DFT results

According to r²SCAN+rVV10, the reaction O-H* + O-Nb(NtBu)(NEt2)2* → (O)2Nb(NtBu)(NEt2)* + HNEt2 (later ligand exchange; following O-H* + Nb(NtBu)(NEt2)3 → O-Nb(NtBu)(NEt2)2* + HNEt2; the grafted Nb is bonded to one O of the surface) on OH-functionalized amorphous SiO$_{2}$ (4.1 groups/nm²) (simulation box cross-sectional area: 1.45 nm2) (remark: one patch of a glass that a learned potential made) has a zero-point correction to the activation barrier (from the start of the path) of -0.04 eV.